Simulation summary

At the DFT-PBEsol level, ThCdNAs in No. 166 shows a direction-averaged hole mass mh (harmonic mean) of 0.505 mₑ, a shear modulus (VRH average) of 50.15 GPa, an E_Hill of 128.5 GPa, a stiffness matrix element C11 of 169.5 GPa and a stiffness matrix element C12 of 76.50 GPa.
At the AM05 level, SrRu2S4O2 in C2 (+2% biaxial strain in the (001) plane, other dimensions held) shows a DOS within ~0.2 eV of EF of 0.484 states/eV per atom.
According to RPA@r2SCAN, CrN2 in P-6m2 has an enthalpy of formation of -0.20 eV atom⁻¹.
At the DFT-PBEsol level, BaSr2CaPd in P4/mmm shows a volume per atom of 41.6 Å³/atom.
According to DFT-PBEsol, ordered Mg0.5Cd0.5Se in No. 115 (-1.5% biaxial strain in the (100) plane) (remark: doubtful) has a static dielectric constant κ of 8.8.
At the DFT-HSE06 level, ZrHf2NbN4 in No. 123 shows a DOS within ~0.2 eV of EF of 0.308 states/eV per atom.
At the HSE06+D3(BJ) level, 2H-tungsten diselenide in No. 194 shows a theoretical E_gap of 1.49 eV. As measured, WSe2 (P63/mmc) has a band gap of 1.2 eV (n-type).
According to DFT (LDA), MgPb3Sn2Te6 in No. 12 (at 8 GPa) (remark: doubtful: the gap is so narrow that the bands may be crossed or inverted) has a theoretical smallest direct gap of 0.355 eV.
According to optB88-vdW, AlPO4 in P21 has a theoretical E_gap of 5.42 eV. Measurements on AlPO4 (phase not stated) find an optical gap of 8.1 eV.
According to DFT-r2SCAN, Sc3Rh2Zn in No. 123 has a bulk modulus B0 of 116 GPa.
At the WC level, ordered Mg0.4Cd0.6Te in No. 119 (+2.4% uniaxial strain along [100]) shows a ΔE vs. the undeformed cell of 2.062 meV atom⁻¹ and a uniaxial stress (+ tensile, − compressive) of 0.811 GPa.
According to DFT-PBEsol, SrLa2SnO6 in No. 148 has an enthalpy of formation of -2.83 eV atom⁻¹.